Calculated properties

- H-terminated Si(110) (apart from the reaction site), band of the bend of GeH bonded to Ge and two Si (2 modes per cell) at the reacting site before the step Br* + H* → HBr(g) (at two bonded surface atoms (Ge-Br and Ge-H)), cell area 1.3 nm²: rev-vdW-DF2 (remark: not checked against measurements) IIR per cell (E ⊥ surface) 1.1 km/mol
- gaseous Gd(C13H28N3)(C5H5)2 (C13H28N3 has SMILES CC(C)N=C([N-]C(C)C)N(C(C)C)C(C)C), from the crystal with space group P21/c, Z = 4 per primitive cell, hypothetical packing taken from the Y analogue: rev-vdW-DF2 dipole moment μ 2.89 D, average gadolinium–nitrogen bond length 2.365 angstrom, average gadolinium–carbon bond length 2.688 angstrom
- clean Ge(001)-2×1, reaction SiH3CH3(g) → SiH3* + CH3* (dissociative adsorption; the two halves go to neighbouring atoms of two dimers in one row) at whichever two nearby dimer atoms give the lowest path (bare Ge and bare Ge), 2.56 nm² cell: r2SCAN+rVV10 product-state bond length of the newly formed Si–Ge bond 2.38 angstrom, product-state bond length of the newly formed C–Ge bond 1.97 angstrom
- GaAs(110) (clean surface), surface Ga atom (bonded to 2 As, and to 2 F of the adsorbate; 0.5 Å below the adsorbate-free surface's top heavy atom) beside reacted ClF3 (split into Cl (on As), F (on As) and 2 × F (on Ga)), adsorbed at a surface density of 0.74 × 10¹⁴ per cm²: HSE06 ΔSCF on r2SCAN+rVV10 geometries (remark: its lab check passed, but had no case like this; other products may be lower) ΔBE(Ga 2p3/2) vs. the substrate peak 0.46 eV
- O vacancy near an interface of the ZrO2/SiO2/Si(001) stack, in amorphous ZrO2, 3.7 Å away from interface 3, which is the second interface between SiO2 and ZrO2, with 3 bonds to Zr: HISS (remark: one site in one model; a metastable level in HSE06; a lower structure may be missing; the same calculation in HSE06 missed its lab check) Fermi energy relative to the Si VBM at which charge states +2 and +1 are equally stable 0.68 eV
- zinc blende indium(III) phosphide (F-43m), N_P–O_P, charge 0, spin 1/2, about Cs symmetry, nucleus: In with 1 N at 2.23 Å and 3 P at 2.58 to 2.59 Å, 3.72 Å from the atom with the most spin: DD-PBE0 on HSE06 geometries N↑ − N↓ in the atom's Voronoi cell 0.018 electrons
- zinc-blende SiGe (F-43m), W on Si's site, an ordered alloy, charge 0, spin 1, about Td symmetry, nucleus: W with 4 Ge at 2.48 to 2.49 Å, part of the defect and with the most spin: r2SCAN on HSE06 geometries (remark: transition-metal guests' couplings missed their lab check; the orbital term is left out, and may be large; the isotropic part lacks core polarization; in a test radical the isotropic part was over 25% off the all-electron value) anisotropic ¹⁸³W hyperfine coupling constant b (A∥ = a + 2b) 0.00 MHz
- Li/Al co-substituted wurtzite ZnO with cation-site fractions of 16.7% Li and 16.7% Al, fully relaxed, one Zn32Li8Al8O48 SQS, lowest unconstrained polarization switching pathway found for 48 f.u.: HSE06 on r2SCAN+rVV10 geometries (remark: not checked against measurements) ΔEsw (switching barrier) 38.3 meV per formula unit
- an O vacancy with added 2 F near the interface of Al2O3 on Si(001), 0.2 Å into the amorphous Al2O3 from interface 1, the upper (001) face of Si against Al2O3: HSE06 (remark: one site in one model; not checked against measurements) binding energy (positive if bound) relative to 2 separate atoms of interstitial F 7.1 Å into the amorphous Al2O3 (Fermi level at the VBM of Si) 1.64 eV, binding energy (positive if bound) relative to 2 separate atoms of interstitial F 7.1 Å into the amorphous Al2O3 (Fermi level at mid-gap of Si) 0.51 eV, binding energy (positive if bound) relative to 2 separate atoms of interstitial F 7.1 Å into the amorphous Al2O3 (Fermi level at the CBM of Si) -0.61 eV
- extra Co atom in densified amorphous SiO2, net charge +1, Fermi energy at midgap, cell average over ground-state sites: PBEsol on r2SCAN geometries (remark: not checked against measurements; the glass is a bond-switching model) heat of solution relative to bulk Co 3.39 eV, insertion energy relative to an isolated Co atom -2.43 eV
- In-Ga-Zn oxide (amorphous, 2:3:1 metal atomic ratio), O atom (neighbours Ga at 1.85 Å (which has 5 O), Ga at 2.08 Å (5 O), In at 2.22 Å (6 O)), sample 6, generated by quenching, no defect introduced, smeared by 1 eV, energy axis anchored to the peak position measured for ZnO: r2SCAN with half a core hole (remark: not checked against measurements; a learned potential made the glass) σ_peak (O K-edge absorption, 1st of 3 peaks) 0.82 Mb, σ_peak (O K-edge, 2nd of 3 peaks) 0.89 Mb, σ_abs at the 3rd of 3 O K-edge peaks 0.99 Mb
- solid MgF2 (P42/mnm), etch reaction MgF2(s) + 2 N2H4(g) → MgF2(N2H4)2(g): r2SCAN+rVV10 energy of the overall reaction per atom removed 1.66 eV